Simulation summary

gas-phase dissociative electron attachment e⁻ + Sn(NEtMe)3 → Sn(NEtMe)2 + NEtMe⁻ by B2GP-PLYP-D3(BJ)//ωB97X-D3(BJ) (remark: not checked against measurements) -> reaction threshold energy from thermochemistry at 0 K 0.16 eV
gas-phase dissociative ionization e⁻ + Te(NMe2)2 → Te(NMe2) + NMe2⁺ + 2 e⁻ by CCSD(T)//ωB97X-D3(BJ) (remark: not checked against measurements; a ground state's spin is unsure; the ion is taken intact, though it has a lower isomer) -> reaction threshold energy from thermochemistry at 0 K 10.79 eV